| crystal | symmetry | method | remark | enthalpy of mixing ΔH_mix from the C2/c end members La2W3O12 and Lu2W3O12 [meV per atom] |
|---|---|---|---|---|
| monoclinic La1 Lu1 O12 W3 | Cc | DFT-LDA | doubtful: it includes the strain energy of another functional's geometry | 10.23 |